Computed values

crystal, functional, remark, Ev(film) - Ev(substrate) [eV], Ec(film) - Ec(substrate) [eV]
cubic FeS₂(100) on a kesterite-type Cu₂ZnSnS₄(100) substrate, r2SCAN+rVV10 with HSE06 band edges, -, -0.934, -0.0243
P42/mmc PtS(110) on Pmn21 Cu2CdGeS4(110), r2SCAN+rVV10 with HSE06 band edges, -, 0.306, 0.175
hexagonal InN(10-10) on a M'-type GdTaO₄(001) substrate, r2SCAN+rVV10 with HSE06 band edges, 4f levels left out, 2.56, -2.36
"cubic pyrochlore Ca₂Ta₂O₇(110) on a t-ZrO₂(001) substrate, fit 3", r2SCAN+rVV10 with HSE06 band edges, -, 1.25, -0.731
cubic CdS(110) on a cubic RbF(100) substrate, r2SCAN+rVV10 with HSE06 band edges, -, 2.77, -2.86
orthorhombic RuAs₂(010) on a cuprite Cu₂O(111) substrate, r2SCAN+rVV10 with HSE06 band edges, -, 0.0714, -0.883
orthorhombic PtGeSe(010) on a cubic BaSnO₃(100) substrate, r2SCAN+rVV10 with HSE06 band edges, -, 0.284, -1.40
"cubic GaP(110) on a M'-type GdTaO₄(010) substrate, fit 2", r2SCAN+rVV10 with HSE06 band edges, 4f levels left out, 3.62, 0.226
cubic ZnTe(110) on a rhombohedral CuInO₂(01-12) substrate, r2SCAN+rVV10 with HSE06 band edges, -, 0.821, 1.17
"cubic RbI(100) on a cubic Si(110) substrate, fit 2", r2SCAN+rVV10 with HSE06 band edges, -, -1.91, 1.58
I41/amd Mg2NF(001) on Fm-3m K2Te(111), r2SCAN+rVV10 with HSE06 band edges, -, -0.121, 0.770
I4/mcm TlInSe2(211) on Cmce BaB2Se6(001), r2SCAN+rVV10 with HSE06 band edges, -, 1.40, -0.240